Calculated properties

We ran LAK + a wind-force scattering model on a single Si self-diffusion hop by the vacancy mechanism in dinickel silicide (Pnma) (migration path of 3.2 Å, initial-to-final site vector (0.42, -0.5, -0.23) in crystal coordinates) (remark: the same calculation in r2SCAN missed its lab check; its sign is often wrong in transition metals) and found that its electron-wind parameter K = ρZ_wind for I ∥ jump vector, counted negative when the wind drives the atom along the electron flow is 40 uOhm cm.
When the reaction MoOCl2* → MoCl2* + O* on Mo(321) is calculated with RPBE//rev-vdW-DF2 (remark: this method puts whole depositions too far uphill), the reaction energy with each species adsorbed separately is -0.61 eV.
When bis(ethylcyclopentadienyl)ruthenium adsorbed on a full inhibitor layer of ethanol (bound by EtOH + OH* → C2H5O* + H2O; 5.4 per nm²) on amorphous Al2O3 with 7.2×10¹⁴ OH/cm² (lateral cell area: 1.11 nm²) is calculated with r2SCAN+rVV10 (remark: one patch of a glass that a learned potential made; the slab has a lower form), the shortest ruthenium–hydrogen distance, from the molecule to an inhibitor is 3.01 Å, the vertical distance of the precursor's Ru above the undisturbed layer's highest heavy atom is 1.4 Å and the net Bader charge on the adsorbed molecule is 0.03 e.
When the gas-phase silylation Ir(acac)(CO)2 + SiH2Cl2 → Ir(SiHCl2)(CO)2 + Hacac (Hacac: acetylacetone (enol), acac: acetylacetonate) is calculated with transition-state theory with Eckart tunneling on r2SCAN-D4//ωB97X-D3(BJ) (remark: not checked against measurements), the log10 k_HPL at 100 °C (k in cm³/molecule/s) is -26.6, the log10 k_HPL at 200 °C (k in cm³/molecule/s) is -24.0, the log10 k_HPL at 300 °C (k in cm³/molecule/s) is -22.3 and the log10 k_HPL at 400 °C (k in cm³/molecule/s) is -21.0.